free-standing Hf0.5Zr0.5O2 slab (parent phase: polar orthorhombic Pca21, orientation: (111), cation layers: 5), polar axis: c, ordering: alternate Hf/Zr planes, surface substitution: O → NH, count on each face: 2 per 45 Å² cell
functional: one-shot HSE06 on r²SCAN+rVV10 orbitals and geometries
remark: not checked against measurements; sensitive to the arrangement of H; the k-mesh can miss a band edge
depth of the bulk conduction band minimum below the vacuum level of the negative polar face: 1.68 eV